Calculated properties

Calculations on an Al atom (bonded to 4 O at 1.73 to 1.83 Å; 2.4 Å from the defect's centre; 0.8 Å into the amorphous Al2O3 from the interface) at an O vacancy with added H (charge +3; 1.2 Å into the amorphous In3GaZn2O8 from the interface) in a stack of amorphous Al$_{2}$O$_{3}$ film on amorphous In$_{3}$GaZn$_{2}$O$_{8}$ with r2SCAN ΔSCF on HSE06 geometries (remark: atoms' shifts narrowly missed their lab check; one small model of the interface; includes a wider rearrangement of the stack; atoms move off their sites; the passivant doesn't stay bonded at the defect; the frozen core made Al's shifts 12% off in test molecules) yield a core-level shift (CLS) of Al 2p from its mean binding energy inside the pristine (defect-free) amorphous Al$_{2}$O$_{3}$ of 1.69 eV. With r2SCAN ΔSCF on HSE06 geometries, we obtain for an Al atom (bonded to 3 N at 1.87 to 1.88 Å and 1 Se at 2.38 Å; bonded to the added Se; 1.0 Å into the Al0.25Ga0.75N from the interface at the metal face (0001) of Al0.25Ga0.75N) at an N dangling bond (backed by two Si and one Al) with Se in place of the N (charge 0; 1.4 Å into the amorphous Si3N4 from the interface at the metal face (0001) of Al0.25Ga0.75N) in a stack of Si$_{3}$N$_{4}$/Al$_{0.25}$Ga$_{0.75}$N stack with interfaces on the polar Al$_{0.25}$Ga$_{0.75}$N faces (remark: atoms' shifts narrowly missed their lab check; one small model of the interface; the frozen core made Al's shifts 12% off in test molecules) an Al 2p BE shift vs. the same atom without the defect of -0.40 eV.